Simulation summary

cubic perovskite BTO by r²SCAN (remark: has imaginary modes) => most imaginary phonon frequency -226 cm-1, highest phonon frequency 749 cm-1, highest longitudinal phonon frequency at gamma 662 cm-1
C7H2Ag2O6 [C2/c] by r²SCAN + SOC => undoped conductivity over relaxation time (900 K) 6.2e-05 ×10¹⁸ per Ω m s
CdMgTe2 [Pmc2_1] by r²SCAN and r²SCAN+rVV10 => largest Pockels coefficient 3.83 pm/V, largest n3r 56.7 pm/V, largest n3r over the permittivity along the field 6.43 pm/V
Ga2Al2Sb2O9 [Pbam] by r²SCAN => calculated band gap 3.22 eV
In3CsF10 [Pmma] by HSE => electronic permittivity 2.25, refractive index 1.50, birefringence 0.018, reflectance below the gap 0.040, electronic polarisability 15.2 Å³ per formula unit
dolomite-type SrSnB2O6, p-type carriers by HSE06 + SOC => highest power factor over relaxation time (300 K) 19 ×10¹⁰ W/(m K² s), highest power factor over relaxation time (600 K) 28 ×10¹⁰ W/(m K² s), highest power factor over relaxation time (900 K) 31 ×10¹⁰ W/(m K² s)
La2ScInO6 [P21/c], electrons by HSE06 + SOC => highest power factor over relaxation time (300 K) 6.5 ×10¹⁰ W/(m K² s), highest power factor over relaxation time (600 K) 18 ×10¹⁰ W/(m K² s), highest power factor over relaxation time (900 K) 27 ×10¹⁰ W/(m K² s)
BaSr5S6 [C2/m], holes by HSE06 + SOC => highest power factor over relaxation time (with a coefficient of at least 100 microvolt per K, 300 K) 9.5 ×10¹⁰ W/(m K² s)
V2Ti4O9 [Cc] by r²SCAN+U => energy above hull 9 meV/atom, density 4.58 g/cm³
Ti4SrBa3O12 [I4mm], negative charge carriers (e⁻) by HSE06 + SOC => Seebeck coefficient at 900 K (doping 1e+18 per cm³) -666 μV/K, Seebeck coefficient at 900 K (doping 1e+19 per cm³) -468 μV/K, Seebeck coefficient at 900 K (doping 1e+20 per cm³) -274 μV/K, Seebeck coefficient at 900 K (doping 1e+21 per cm³) -107 μV/K
spinel Cu2GeO4, temperature: 300 K by r²SCAN => frequency below which heat is carried (50%) 80 cm-1, frequency below which heat is carried (90%) 189 cm-1
Ag2As3 [C2/m], p-type carriers by r²SCAN + SOC (remark: The undoped crystal's own electrons and holes change the coefficient by 10 μV/K or more up to 10¹⁹ per cm³ at 600 K and up to 10²⁰ at 900 K, and the second set's often at heavier doping and lower temperature too. Those values, of which some even have their sign reversed, hang on the gap, and on giving electrons and holes the same relaxation time. r2SCAN usually makes a gap too narrow. HSE06 gives these bands a gap of 0.75 eV) => Seebeck coefficient at 300 K (doping 1e+18 per cm³) 599 μV/K, Seebeck coefficient at 300 K (doping 1e+19 per cm³) 402 μV/K, Seebeck coefficient at 300 K (doping 1e+20 per cm³) 210 μV/K, Seebeck coefficient at 300 K (doping 1e+21 per cm³) 59 μV/K
Mg3Rb4H10 [Cmce], negative charge carriers (e⁻) by r²SCAN + SOC => highest power factor over relaxation time (with a coefficient of at least 100 microvolt per K, 300 K) 7.1 ×10¹⁰ W/(m K² s)
Cu3(CO3)2(OH)2 [P21/c] by r²SCAN => isochoric specific heat at 298 K 0.646 J/(g K)
YLa5N6 [C2/m] by r²SCAN => volume 18.0 Å³/atom
CuGa2AsS2 [I-4m2], at 600 K by r²SCAN => cubic forces at classical thermal displacements percent of harmonic 27, four phonon percent of heat carrying phonons scattering 22, tunnelling percent of conductivity 4
Sr3Al2O6 [I4/mmm] by r²SCAN => rms displacement at 298 K (Sr, c) 0.068 Å, rms displacement at 298 K (Sr, perpendicular to c) 0.070 Å, rms displacement at 298 K (Al, c) 0.060 Å, rms displacement at 298 K (Al, perpendicular to c) 0.062 Å, rms displacement at 298 K (O, c) 0.080 Å, rms displacement at 298 K (O, perpendicular to c) 0.076 Å
Rb2Tl2PdO6 [C2/m], at 300 K by r²SCAN => cubic forces at classical thermal displacements percent of harmonic 17, four phonon percent of heat carrying phonons scattering 11, tunnelling percent of conductivity 5
Ba4GaSbO8 [Cmmm], at 600 K by r²SCAN => cubic forces at classical thermal displacements percent of harmonic 23, four phonon percent of heat carrying phonons scattering 15, tunnelling percent of conductivity 20
A15 AuV3, V 2p level, reference: vanadium, in space group 229 by r²SCAN => binding energy from the Fermi level 511.88 eV, binding energy shift -0.22 eV, initial state part of the shift 0.28 eV, screening part of the shift -0.50 eV
SrHfSi3O9 [P-6c2], holes by r²SCAN + SOC => Seebeck coefficient at 300 K (doping 1e+18 per cm³) 707 μV/K, Seebeck coefficient at 300 K (doping 1e+19 per cm³) 508 μV/K, Seebeck coefficient at 300 K (doping 1e+20 per cm³) 310 μV/K, Seebeck coefficient at 300 K (doping 1e+21 per cm³) 116 μV/K
Mo2WSe6 [P-6m2] by HSE => electronic permittivity 11.5, refractive index 3.40, birefringence 1.478, reflectance below the gap 0.297, electronic polarisability 35.6 Å³ per formula unit
Sn3S4 [C2/m] by r²SCAN + SOC (remark: The undoped crystal's own electrons and holes change the coefficient by 10 μV/K or more up to 10¹⁸ per cm³ at 600 K and up to 10¹⁹ at 900 K, and the second set's often at heavier doping and lower temperature too. Those values, of which some even have their sign reversed, hang on the gap, and on giving electrons and holes the same relaxation time. r2SCAN usually makes a gap too narrow. HSE06 gives these bands a gap of 0.73 eV) => undoped Seebeck coefficient with scattering by density of states (300 K) -448 μV/K, undoped Seebeck coefficient with scattering by density of states (600 K) -301 μV/K, undoped Seebeck coefficient with scattering by density of states (900 K) -218 μV/K
GdVO4 (gadolinium vanadate) [P4/nbm], temperature: 300 K by r²SCAN => frequency below which heat is carried (50%) 74 cm-1, frequency below which heat is carried (90%) 302 cm-1
SnBiBS4 [P2_1] by r²SCAN+rVV10 and r²SCAN => strongest infrared line 859 cm-1, strongest infrared line's intensity 836 km/mol, total infrared intensity 3310 km/mol, highest polar longitudinal frequency 900 cm-1
AgYTeSe [Cmm2] by r²SCAN+rVV10 => rms displacement along one axis at 298 K (Ag) 0.169 Å, rms displacement along one axis at 298 K (Y) 0.103 Å, rms displacement along one axis at 298 K (Te) 0.109 Å, rms displacement along one axis at 298 K (Se) 0.110 Å
BiInO3 (bismuth indate) [R3c] by r²SCAN => strongest infrared line 239 cm-1, strongest infrared line's intensity 1836 km/mol, total infrared intensity 4668 km/mol, highest polar longitudinal frequency 584 cm-1
Zn2Pt3O8 [C2/m] by r²SCAN => highest polar longitudinal frequency 699 cm-1
trigonal potassium lithium sulfate, p-type carriers by r²SCAN + SOC => Seebeck coefficient at 900 K (doping 1e+18 per cm³) 860 μV/K, Seebeck coefficient at 900 K (doping 1e+19 per cm³) 662 μV/K, Seebeck coefficient at 900 K (doping 1e+20 per cm³) 463 μV/K, Seebeck coefficient at 900 K (doping 1e+21 per cm³) 264 μV/K
Zn3MgS4 [P-43m] by r²SCAN => Frohlich mass (hole) 0.92 m_e, Frohlich mass (electron) 0.22 m_e
K2C3O3N3H (dipotassium cyanurate) [Cmcm] by r²SCAN => highest polar longitudinal frequency 3386 cm-1
orthorhombic perovskite sodium iron trifluoride by r²SCAN+U => vibrational free energy (50 K) 43 meV/atom, vibrational free energy (100 K) 41 meV/atom, vibrational free energy (200 K) 27 meV/atom, vibrational free energy (298 K) 4 meV/atom, vibrational free energy (600 K) -107 meV/atom, vibrational free energy (1000 K) -314 meV/atom